DFT-r2SCAN run on SrIrO4 [C2/c] finished: calculated density = 6.32 g/cm3, energy above the lowest-energy combination of other phases = 22 meV/atom, atomisation energy per atom = 5.00 eV atom⁻¹
DFT-r2SCAN run on LaCo3Ga4 [P4/mmm], (102) facet finished: E_surf = 1.35 J/m²
DFT-r2SCAN run on mercury titanate (HgTiO3) [C2/m] finished: magnetic moment per atom = 0.00 μ_B/atom
r2SCAN+rVV10 run on CsY3F10 [Fm-3m] finished: formation energy = -4.35 eV atom⁻¹